Simulation summary

4H-SiC, titanium-for-silicon substitution complexed with a chlorine-for-carbon substitution, 4H, charge state +1, spin 1, kk configuration on C and Si sites, near-Cs symmetry by DD-PBE0 on HSE06 geometries (remark: the ground state is unsure) → summed spin population Σρ(C) 0.37 electrons, summed spin population Σρ(Cl) 0.05 electrons, summed spin population Σρ(Si) 0.85 electrons, summed spin population Σρ(Ti) 0.72 electrons